Computed values

## Al(CH3)3* dissociation into Al(CH3)2* and CH3* on Mo(110) with 2.9 preadsorbed (CH3)3CN per nm², 1.75 nm² cell
harmonic transition-state theory on optB88-vdW//rev-vdW-DF2 results
remark: the same calculation in rev-vdW-DF2 missed its lab check on clean surfaces' barriers; an adsorbed state may be short-lived; may be too fast, as any rise to the separated fragments isn't counted
log10 of the forward rate constant in s⁻¹ (200 °C): 11.2
log10 of the forward rate constant in s⁻¹ (300 °C): 11.4
log10 of the forward rate constant in s⁻¹ (400 °C): 11.6

## surface step Rh(CH2CHCH2)(CO)2* + O* → Rh(CH2CHCH)(CO)2* + OH* on an Rh(111) slab carrying 7.9 preadsorbed O atoms per nm², 1.01 nm² cell
harmonic transition-state theory on r²SCAN+rVV10//rev-vdW-DF2 results
remark: the same calculation in rev-vdW-DF2 missed its lab check on clean surfaces' barriers; the layer rearranges into a higher form than its reference, and a lower one may exist; the search may have missed a lower arrangement of the layer; the slab's lower magnetic state isn't used; may be too fast, as any rise to the separated fragments isn't counted
log10 of the forward rate constant in s⁻¹ (200 °C, per site at unit coverages): -4.0
log10 of the forward rate constant in s⁻¹ (300 °C, per site at unit coverages): -1.0
log10 of the forward rate constant in s⁻¹ (400 °C, per site at unit coverages): 1.1

## the reaction O2* → 2 O* on Ru(0001) precovered with 2.9 PF3 per nm², 1.02 nm² cell
harmonic transition-state theory on rev-vdW-DF2 results
remark: this method missed its lab check on clean surfaces' barriers; an adsorbed state may be short-lived; the saddle is mainly another motion than the bond's breaking
log10 of the forward rate constant in s⁻¹ (200 °C): 10.0
log10 of the forward rate constant in s⁻¹ (300 °C): 10.4
log10 of the forward rate constant in s⁻¹ (400 °C): 10.7